formula	space group	system	method	remark	formation energy [eV/atom]	experimental value
18R-ZnS	R3m	started as R3m (form 1)	DFT (PBEsol)	-	-0.9	ZnS (phase not stated): formation enthalpy = -202.9 kJ/mol (298 K)
Al3In2BN6	P3m1, no. 156	-	DFT (r2SCAN)	-	-0.7	-
GeSe	P6_3mc, no. 186	-	DFT-LDA	-	-0.1	GeSe (Pnma): formation enthalpy = -50.3 kJ/mol (298.15 K, fluorine combustion calorimetry)
Au2In	P63/mmc	-	DFT (PBEsol)	-	-0.1	-
SnCa6SiN2	Fm-3m, no. 225	-	SCAN	-	-0.9	-
YSc4N5	I4/m	-	PET-MAD-S 1.6 (machine-learned potential)	-	-2.1	-
Cu6SbAsS8	Pm	-	rSCAN	doubtful: it includes the strain energy of another functional's geometry	-0.3	-
ZnSiSb2	P4/mmm	-	DFT (PBEsol)	-	0.3	-
ZnGeN2	Ima2, no. 46	-	revPBE+D3(BJ)	doubtful: it includes the strain energy of another functional's geometry	0.3	-
PtLa	Cmcm, no. 63	-	PW91	doubtful: it includes the strain energy of another functional's geometry	-1.2	formation enthalpy = -199 kJ/mol (298 K, high temperature calorimetry)
GeSnO2	P4/nmm, no. 129	-	DFT-LDA	doubtful: it includes the strain energy of another functional's geometry	-1.3	-
6H-FeCsF3	-	-	PBE+U	-	-2.8	-
NbBiCa2O6	Pmm2, no. 25	-	MACE-MPA-0 (machine-learned potential)	-	-2.5	-
Cr2SbBi	P-6m2, no. 187	-	PET-OMat-S (machine-learned potential)	-	0.3	-
BiAgCs2Sb2	P-4m2, no. 115	-	DFT (PBEsol)	-	-0.3	-
Mo3WN4	P-3m1, no. 164	-	DFT (PBEsol)	-	-0.6	-
ZrKPBr2	P-6m2, no. 187	-	PET-MAD-S 1.6 (machine-learned potential)	-	-1.5	-
ZnAu5	R32, no. 155	-	DFT (PBEsol)	-	-0.1	-
Zn4S3Se	P3m1, no. 156	-	PET-MAD-S 1.6 (machine-learned potential)	-	-1.0	-
AgNiPBr	R3m	-	PET-OMat-S (machine-learned potential)	-	-0.1	-
InLiO2	P4/mmm, no. 123	initial symmetry P4/mmm	DFT (r2SCAN)	-	-1.6	-
Cd3SSe2	P-3m1, no. 164	-	SCAN	doubtful: it includes the strain energy of another functional's geometry	-0.6	-
TiTaRuCu	P4mm	-	DFT-LDA	-	-0.2	-
TaTiSe4	P-3m1	-	PBE+D3(BJ)	-	-0.9	-
VTa3Te8	P3m1, no. 156	-	revTPSS	doubtful: it includes the strain energy of another functional's geometry	-0.3	-
Ni2Nd2Mg	P4/mbm, no. 127	-	DFT (PBE)	-	-0.3	-
ZrLa2N2S2	P-6m2, no. 187	-	DFT (r2SCAN)	-	-1.7	-
PtSnSSe3	Pm, no. 6	-	DFT-LDA	doubtful: it includes the strain energy of another functional's geometry	-0.4	-
CoIrSi4	R-3m, no. 166	-	SevenNet-l3i5 (machine-learned potential)	-	-0.5	-
Ge11Sn	Cm, no. 8	-	DFT (PBEsol)	-	0.0	-
CrMnF4	Cmmm, no. 65	-	DFT (r2SCAN)	doubtful: it includes the strain energy of another functional's geometry	-2.8	-
Sc4Te	P-42_1c, no. 114	-	DFT (PBEsol)	-	-0.4	-